One impact of a neutral 50 eV Ar atom on bare Si(100), with buckled dimers (p(2×2)) (incident along the normal, on a line that passes 1.79 Å from Si at the top and 0.84 Å from Si 1.4 Å below the top, slab at 0 K) was studied in PBEsol on r²SCAN geometries (remark: not checked against measurements; one trajectory, not a mean), where its lasting change in total energy on going from the undisturbed target and free incident particle to the relaxed target plus any departed particles at rest equals 8.00 eV.